First-principles data

Q: What does r2SCAN+U give for V3O7(100) (C2/c) (on: anion)?
A: The CH3 adsorption energy at an anion site is 0.18 eV.

Task: estimate the r2SCAN, with HSE06's ε∞ result for Dy3CrO6 (R-3).
Answer: frequency of the highest optical mode at the Γ point (LO–TO splitting included) 657 cm-1

Task: estimate the DFT-r2SCAN result for a neutral Cd vacancy (V_{Cd}) in Ca2CdAs2 (Cmc2_1) (cadmium-rich environment).
Answer: energy of formation 2.23 eV

Q: What does DFT-r2SCAN give for the (100) surface of BaIn4 (I4/mmm) (remark: on (100), next to Ba and In)?
A: The E_ads(dissociated NH3, adjacent fragments, r2SCAN) is -0.37 eV.